DFT results

- OH-terminated α-cristobalite SiO₂(101) bearing 4.9 single Si–OH groups per square nanometer, N atom (in C8H18MoN2; bonded to C and Mo; accepting an H bond from O; one of 2 alike) of the adsorbed product of the step O-Mo(NtBu)2(NMe2)* + H → O-Mo(NtBu)2* + HNMe2 (earlier: Mo(NtBu)2(NMe2)2 binds at O-H and loses NMe2 as HNMe2), adsorption density 0.61 nm⁻²: HSE06 ΔSCF on r2SCAN+rVV10 geometries (remark: its lab check passed, but had no case like this; the product may have lower forms) N 1s XPS binding energy referred to the vacuum level of the surface before adsorption and calibrated to a single measured peak 402.93 eV
- β-Si3N4(0001) with 6.0 NH2 and 6.0 NH per nm², N atom (in ClH4HfN2; bonded to 2 H and Hf; one of 2 alike) of the adsorbed product of the step N-HfCl2(NH2)* + NH3 → N-HfCl(NH2)2* + HCl (earlier: HfCl4 binds at N-H and loses Cl as HCl, then NH3 replaces the grafted group's Cl with NH2, releasing HCl), coverage 0.67 per nm²: PBEsol ΔSCF on r2SCAN+rVV10 geometries (remark: its lab check passed, but had no case like this; the product may have lower forms) N 1s XPS binding energy referred to the vacuum level of the surface before adsorption and calibrated to a single measured peak 400.89 eV, ΔE_B(N 1s) relative to the substrate line 0.34 eV